CH3N(CH)CH2(ads) → CH3N(C)CH2(ads) + H(ads) on the Mo(110) surface / optB88-vdW//rev-vdW-DF2 (remark: the same calculation in rev-vdW-DF2 missed its lab check) / activation barrier from the adsorbed reactant 0.56 eV